Simulation summary

the decomposition of surface-bound C2H6 to surface-bound C2H5 and hydrogen adatom on Mo(110) was studied in RPBE//rev-vdW-DF2, where its apparent activation barrier, referenced to the gas-phase reactant equals 1.13 eV.
Within optB88-vdW//rev-vdW-DF2, the reaction Rh(cod)(Cp)* → Rh(cyclo[CH2CH2CHCHCH2CHCHCH])(Cp)* + H* on Rh(111) precovered with 5.1 H per nm² (1.57 nm² cell, cod: 1,5-cyclooctadiene) (remark: the same calculation in rev-vdW-DF2 missed its lab check on clean surfaces' barriers; any barrier to entering the layer is left out) is found to have an apparent activation barrier, referenced to the gas-phase reactant of -0.69 eV.
the decomposition of surface-bound BH2F to surface-bound BH2 and fluorine adatom on Ru(0001) was studied in optB88-vdW//rev-vdW-DF2 (remark: the same calculation in rev-vdW-DF2 missed its lab check), where its apparent activation barrier, referenced to the gas-phase reactant equals -0.68 eV.
the reaction cyclo[CH2CH2CH2CH2CH2]* → cyclo[CH2CH2CH2CH2CH]* + H* on Al/Ni-terminated NiAl(110) was studied in RPBE//rev-vdW-DF2, where its apparent activation barrier, referenced to the gas-phase reactant equals 1.88 eV.
the reaction Cu(hfac)2* → Cu(CF3C(O)CC(CF3)O)(hfac)* + H* on Al-terminated θ-CuAl2(001) precovered with 0.5 hfac per nm² (1.83 nm² cell, hfac: hexafluoroacetylacetonate) was studied in RPBE//rev-vdW-DF2 (remark: the surface itself rearranges), where its apparent activation barrier, referenced to the gas-phase reactant equals -0.13 eV and its transition-state energy relative to that on the clean surface, both referenced to the gas phase equals 0.82 eV.
Within rev-vdW-DF2, HCl* → Cl* + H* on Cl-precovered Ir(111) (6.8 Cl atoms/nm²) (1.03 nm² cell) (remark: this method missed its lab check on clean surfaces' barriers; any barrier to entering the layer is left out) is found to have an apparent activation barrier, referenced to the gas-phase reactant of -0.24 eV.
the reaction N2* → 2 N* on Si-terminated hexagonal MoSi2(10-11) was studied in optB88-vdW//rev-vdW-DF2 (remark: the same calculation in rev-vdW-DF2 missed its lab check), where its apparent activation barrier, referenced to the gas-phase reactant equals 0.51 eV.
the surface step SiHI3(ads) → SiHI2(ads) + I(ads) on CsCl-structured RuSi(110) with mixed Ru/Si termination was studied in RPBE//rev-vdW-DF2 (remark: it probably has a faster way to split; DFT didn't follow the whole path), where its apparent activation barrier, referenced to the gas-phase reactant equals 0.46 eV.
TiI4* dissociation to TiI3* + I* over Cl-precovered (10.3 nm⁻²), Si-terminated C54-TiSi2(111) (1.36 nm² cell) was studied in RPBE//rev-vdW-DF2 (remark: the layer has a lower arrangement that the search missed; the surface itself rearranges; counts from the reactant's rearranged layer; the top may be too high, as its layer is in a higher form than the reactant's; may include a further rebuilding of the surface), where its apparent activation barrier, referenced to the gas-phase reactant equals 2.12 eV.